At the r²SCAN level, WV₃N₄ in Cmm2, No. 35 shows a λe-ph of 0.133 and an electron mean free path (EMFP) at room temperature of 16.61 nm.
According to r²SCAN, Y2PtAu in Amm2 (on the lattice of Y2PtCu) has a λe-ph of 0.289 and an electron mean free path (EMFP) at room temperature of 9.564 nm.
At the GGA-PBEsol level, TaTiSi₂ in Amm2, No. 38 (using the ZrTiSi₂ cell parameters) shows a λe-ph of 0.550 and an electron mean free path (EMFP) at room temperature of 4.004 nm.
According to GGA-PBEsol, CuAl5 in P-1 has a λe-ph of 0.415 and an electron mean free path (EMFP) at room temperature of 14.41 nm.
At the GGA-PBEsol level, TaWNb₂C₄ in Pmm2, No. 25 (using the TaWMo₂C₄ cell parameters) shows a λe-ph of 0.759 and an electron mean free path (EMFP) at room temperature of 2.990 nm.
According to r²SCAN, Ti₂TaAl₃ in Pmmm, No. 47 has a λe-ph of 0.410 and an electron mean free path (EMFP) at room temperature of 7.263 nm.
At the GGA-PBEsol level, TiNbGe in Pmmn, No. 59 (using the TiMoGe cell parameters) shows a λe-ph of 0.478 and an electron mean free path (EMFP) at room temperature of 3.987 nm.
According to r²SCAN, NiB in Pnma, No. 62 has a λe-ph of 0.317 and an electron mean free path (EMFP) at room temperature of 7.346 nm.
According to GGA-PBEsol, OsB in Immm, No. 71 has a λe-ph of 0.304 and an electron mean free path (EMFP) at room temperature of 12.80 nm.
According to r²SCAN, NbSiAs in P4/nmm, No. 129 (-3% biaxial strain in (110), no Poisson relaxation) has a λe-ph of 0.185 and an electron mean free path (EMFP) at room temperature of 14.29 nm.
At the r²SCAN level, La₃LuS₄ in Cmmm, No. 65 shows a λe-ph of 0.509 and an electron mean free path (EMFP) at room temperature of 5.373 nm.
At the r²SCAN level, HfZr₃N in Pm3̄m, No. 221 shows a λe-ph of 0.531 and an electron mean free path (EMFP) at room temperature of 3.822 nm.
At the r²SCAN level, Ti₂Si in Immm, No. 71 (using the Ti₂Ga cell parameters) shows a λe-ph of 0.504 and an electron mean free path (EMFP) at room temperature of 3.730 nm.
According to r²SCAN, V₄CN in C2/m, No. 12 has a λe-ph of 0.344 and an electron mean free path (EMFP) at room temperature of 5.819 nm.
At the r²SCAN level, TiMo₃B₄ in Pmm2, No. 25 (using the TiNb₃B₄ cell parameters) shows a λe-ph of 0.514 and an electron mean free path (EMFP) at room temperature of 4.869 nm.
According to r²SCAN, ordered Mg₀.₅Zn₀.₅Rh in Fm3̄m, No. 225 has a λe-ph of 0.240 and an electron mean free path (EMFP) at room temperature of 13.69 nm.
At the GGA-PBEsol level, Co₃NiSi₈ in Pm3̄m, No. 221 shows a λe-ph of 0.282 and an electron mean free path (EMFP) at room temperature of 15.37 nm.
According to r²SCAN, ordered MoGe₀.₂₅Si₁.₇₅ in Pmm2, No. 25 has a λe-ph of 0.089 and an electron mean free path (EMFP) at room temperature of 36.34 nm.
At the r²SCAN level, La₂ScSi₂ in Immm, No. 71 shows a λe-ph of 0.382 and an electron mean free path (EMFP) at room temperature of 3.902 nm.
According to GGA-PBEsol, Rh2CuGe in Fm-3m has a λe-ph of 0.130 and an electron mean free path (EMFP) at room temperature of 25.39 nm.
According to r²SCAN, HfRhPt in Imm2, No. 44 (using the TaRhPt cell parameters) has a λe-ph of 0.428 and an electron mean free path (EMFP) at room temperature of 6.679 nm.
At the r²SCAN level, SrCdZn₂In in Imm2, No. 44 shows a λe-ph of 0.581 and an electron mean free path (EMFP) at room temperature of 6.890 nm.
At the GGA-PBEsol level, Si₇C in Amm2, No. 38 (biaxially strained by -2% in the (010) plane) (remark: doubtful) shows a λe-ph of 0.216 and an electron mean free path (EMFP) at room temperature of 11.64 nm.
According to GGA-PBEsol, Ta₃Mo in Cmcm, No. 63 has a λe-ph of 0.640 and an electron mean free path (EMFP) at room temperature of 4.875 nm.
At the r²SCAN level, ordered Ti₀.₅Hf₀.₅B in Amm2, No. 38 shows a λe-ph of 0.345 and an electron mean free path (EMFP) at room temperature of 6.303 nm.
At the GGA-PBEsol level, ScHf3N4 in Cmmm (on the lattice of ScTi3N4) shows a λe-ph of 0.429 and an electron mean free path (EMFP) at room temperature of 12.13 nm.
At the r²SCAN level, Ru₂CuAl₃ in Cmmm, No. 65 shows a λe-ph of 0.353 and an electron mean free path (EMFP) at room temperature of 14.36 nm.
According to GGA-PBEsol, VB in Pnma, No. 62 has a λe-ph of 0.155 and an electron mean free path (EMFP) at room temperature of 16.45 nm.
At the r²SCAN level, FeB-type ZrGe shows a λe-ph of 0.135 and an electron mean free path (EMFP) at room temperature of 16.95 nm.
At the r²SCAN level, Co4HfNbSi4 in Cmmm shows a λe-ph of 0.225 and an electron mean free path (EMFP) at room temperature of 9.342 nm.
At the r²SCAN level, Rh2ZnGe in Fm-3m shows a λe-ph of 0.303 and an electron mean free path (EMFP) at room temperature of 11.30 nm.
According to r²SCAN, TiMoN₂ in Amm2, No. 38 (using the WMoN₂ cell parameters) (remark: doubtful) has a λe-ph of 0.118 and an electron mean free path (EMFP) at room temperature of 13.81 nm.